## inward diffusion of H at the Ti(0001) surface, 1.9 H atoms/nm², from its most stable site on the surface to that up to 2.15 Å deep, no tunneling
BEEF-vdW + harmonic transition-state theory on rescaled rev-vdW-DF2 geometries and vibrations results
remark: the same calculation in rev-vdW-DF2 missed its lab check; magnetic, but relaxed without spin
log10 of the rate constant in s⁻¹ (200 °C): 1.9
log10 of the rate constant in s⁻¹ (300 °C): 3.9
log10 of the rate constant in s⁻¹ (400 °C): 5.3

## inward diffusion of F at the Ir(111) surface, the most weakly bound atom of an adsorbed layer of 10.3 F atoms/nm² (6 per cell), with the others left on the surface, from its most stable site on the surface to that 2.15 to 4.3 Å deep
BEEF-vdW + harmonic transition-state theory on rescaled rev-vdW-DF2 geometries and vibrations results
remark: not checked against measurements; rough, as the saddle is mainly a motion of other atoms; the saddle leads to a state with a displaced host atom
log10 of the rate constant in s⁻¹ (200 °C): -52.0
log10 of the rate constant in s⁻¹ (300 °C): -40.7
log10 of the rate constant in s⁻¹ (400 °C): -32.7

## vitreous Nb₂O₅, reaction Nb-O + H2S → Nb-SH + H-O of one molecule with one Nb-O bond, one representative site, d(Nb–O) = 1.94 Å, ∠Nb–O–Nb = 166°, attacked Nb bound to 7 O, leaving O to 2 Nb
transition-state theory on r²SCAN+rVV10 results
remark: not checked against measurements; a learned potential made the glass; other bonds change too; the search is unsure in glasses with a metal; the attacked bond doesn't fully break; no tunnelling or back reaction
log10 of the rate constant in s⁻¹ (once the molecule is beside the bond, 400 °C): 10.7
log10 of the rate per bond in s⁻¹ (in equilibrium with the gas at 1 bar, 400 °C): -1.5
log10 of the rate constant in s⁻¹ (once the molecule is beside the bond, 900 °C): 11.5
log10 of the rate per bond in s⁻¹ (in equilibrium with the gas at 1 bar, 900 °C): 1.0

## P in-diffusion at Sc-terminated ScSi(010), axes c < a < b, 1.7 P atoms/nm², from its most stable site on the surface to that 2.15 to 4.3 Å deep
BEEF-vdW + harmonic transition-state theory on rescaled rev-vdW-DF2 geometries and vibrations results
remark: not checked against measurements; run without spin, though it may be magnetic; the saddle leads to a state with a displaced host atom
log10 of the rate constant in s⁻¹ (200 °C): -29.4
log10 of the rate constant in s⁻¹ (300 °C): -22.2
log10 of the rate constant in s⁻¹ (400 °C): -17.1

## outward diffusion of C at the Mo(111) surface, 1.9 C atoms/nm², from its most stable site 2.15 to 4.3 Å deep to that up to 2.15 Å deep
BEEF-vdW + harmonic transition-state theory on rescaled rev-vdW-DF2 geometries and vibrations results
remark: the same calculation in rev-vdW-DF2 missed its lab check
log10 of the rate constant in s⁻¹ (200 °C): -3.7
log10 of the rate constant in s⁻¹ (300 °C): -0.8
log10 of the rate constant in s⁻¹ (400 °C): 1.3

## hydrogenated amorphous silicon carbonitride (SiCN:H) with 21% H (modelled as Si46N32C26H28), reaction Si-H + H2 → Si-H + H2 of one molecule with one Si-H bond, at one 1.49 Å bond picked for a low transition state, with the attacked Si bonded to 1 H, 1 N and 2 C, and the leaving H to 1 Si
transition-state theory on r²SCAN+rVV10 results
remark: not checked against measurements; the glass is a bond-switching model; other bonds change too; this glass's gap and easiest reactions may be those of defects; may be several orders of magnitude too high; no tunnelling or back reaction
log10 of the rate constant in s⁻¹ (once the molecule is beside the bond, 25 °C): -29.3
log10 of the rate per bond in s⁻¹ (in equilibrium with the gas at 1 bar, 25 °C): -30.7

## outward diffusion of S at the Si-terminated MnP-type RhSi(011) surface, axes b < a < c, 1.3 S atoms/nm², from its most stable site 2.15 to 4.3 Å deep to that up to 2.15 Å deep
rev-vdW-DF2 + harmonic transition-state theory results
remark: not checked against measurements; a whole plane shifted sideways, so it may depend on the slab's size; a lower route may have been missed; rough, as the saddle is mainly a motion of other atoms; the saddle leads to a state with a displaced host atom
log10 of the rate constant in s⁻¹ (200 °C): -5.7
log10 of the rate constant in s⁻¹ (300 °C): -2.4
log10 of the rate constant in s⁻¹ (400 °C): -0.1

## H in-diffusion at the ferromagnetic Ni(111) surface, 14.7 H atoms per nm² adsorbed (7 per cell), weakest-bound atom only, from its best site no deeper than 2.15 Å to the best site in the 2.15–4.3 Å depth range, remaining H left on the surface, over-the-barrier only
rev-vdW-DF2 + harmonic transition-state theory results
remark: not checked against measurements
log10 of the rate constant in s⁻¹ (200 °C): 6.7
log10 of the rate constant in s⁻¹ (300 °C): 7.8
log10 of the rate constant in s⁻¹ (400 °C): 8.6

## N in-diffusion at Si-terminated ZrSi₂(021), axes c < a < b, the most weakly bound atom of an adsorbed layer of 4.9 N atoms/nm² (3 per cell), with the others left on the surface, from its most stable site up to 2.58 Å deep to that 2.58 to 5.16 Å deep
rev-vdW-DF2 + harmonic transition-state theory results
remark: not checked against measurements; a lower route may have been missed
log10 of the rate constant in s⁻¹ (200 °C): -12.1
log10 of the rate constant in s⁻¹ (300 °C): -7.7
log10 of the rate constant in s⁻¹ (400 °C): -4.6

## outward diffusion of O at the Al-terminated NiAl(100) surface, 1.5 O atoms/nm², from its most stable site 2.15 to 4.3 Å deep to that up to 2.15 Å deep
rev-vdW-DF2 + harmonic transition-state theory results
remark: not checked against measurements
log10 of the rate constant in s⁻¹ (200 °C): 12.0
log10 of the rate constant in s⁻¹ (300 °C): 12.2
log10 of the rate constant in s⁻¹ (400 °C): 12.3

## outward diffusion of H at the Si/Ti-terminated TiSi(210) surface, axes b < c < a, 1.0 H atoms/nm², from its most stable site 2.15 to 4.3 Å deep to that up to 2.15 Å deep, no tunneling
r²SCAN+rVV10 + harmonic transition-state theory on rescaled rev-vdW-DF2 geometries and vibrations results
remark: not checked against measurements
log10 of the rate constant in s⁻¹ (200 °C): 5.6
log10 of the rate constant in s⁻¹ (300 °C): 6.9
log10 of the rate constant in s⁻¹ (400 °C): 7.9

## outward migration of H at the Si-terminated (101̄1) surface of hexagonal MoSi₂, 7 H per cell (9.8 nm⁻²), the most weakly bound one diffusing out from its most stable site within 2.15 Å depth to the most stable surface site while the others stay on the surface, no tunneling
rev-vdW-DF2 + harmonic transition-state theory results
remark: not checked against measurements
log10 of the rate constant in s⁻¹ (200 °C): 11.5
log10 of the rate constant in s⁻¹ (300 °C): 11.8
log10 of the rate constant in s⁻¹ (400 °C): 12.0

## inward diffusion of H at the stepped Rh(211) surface, the most weakly bound atom of an adsorbed layer of 9.9 H atoms/nm² (7 per cell), with the others left on the surface, from its most stable site up to 2.15 Å deep to that 2.15 to 4.3 Å deep, no tunneling
RPBE + harmonic transition-state theory on rescaled rev-vdW-DF2 geometries and vibrations results
remark: not checked against measurements
log10 of the rate constant in s⁻¹ (200 °C): 7.5
log10 of the rate constant in s⁻¹ (300 °C): 8.4
log10 of the rate constant in s⁻¹ (400 °C): 9.1

## vitreous CaMgSi₂O₆, reaction Si-O + NH3 → Si-NH2 + H-O of one molecule with one Si-O bond, one typical bond, r(Si–O) = 1.68 Å, CN(attacked Si) = 4 O, CN(leaving O) = 2 Si + 1 Ca, θ at O = 89°, 124° relative to the bond
transition-state theory on r²SCAN+rVV10 results
remark: not checked against measurements; a learned potential made the glass; other bonds change too; may be several orders of magnitude too high; the search is unsure in glasses with a metal; the highest of 2 saddles; includes the molecule's move from another atom, where it may react more easily; rough, as the saddle's unstable mode wasn't resolved; no tunnelling or back reaction
log10 of the rate constant in s⁻¹ (once the molecule is beside the bond, 25 °C): 3.5

## inward O diffusion at stepped Ru(101̄5), 14.8 at./nm² of adsorbed O (15 per simulation cell), weakest-bound atom migrating from the shallower (≤ 2.15 Å) to the deeper (2.15–4.3 Å) subsurface region, most stable site in each, others as surface spectators
RPBE + harmonic transition-state theory on rescaled rev-vdW-DF2 geometries and vibrations results
remark: not checked against measurements
log10 of the rate constant in s⁻¹ (200 °C): -12.8
log10 of the rate constant in s⁻¹ (300 °C): -8.3
log10 of the rate constant in s⁻¹ (400 °C): -5.2

## vitreous WO₃, reaction W-O + H2S → W-SH + H-O of one molecule with one W-O bond, one representative site, d(W–O) = 1.93 Å, ∠W–O–W = 109°, attacked W bound to 6 O, leaving O to 2 W
transition-state theory on r²SCAN+rVV10 results
remark: not checked against measurements; a learned potential made the glass; its cells are open ones, with large voids; the search is unsure in glasses with a metal; the attacked bond doesn't fully break; a higher saddle may lie on the way; no tunnelling or back reaction
log10 of the rate constant in s⁻¹ (once the molecule is beside the bond, 400 °C): 2.6
log10 of the rate per bond in s⁻¹ (in equilibrium with the gas at 1 bar, 400 °C): -0.1
log10 of the rate constant in s⁻¹ (once the molecule is beside the bond, 900 °C): 6.1
log10 of the rate per bond in s⁻¹ (in equilibrium with the gas at 1 bar, 900 °C): 2.3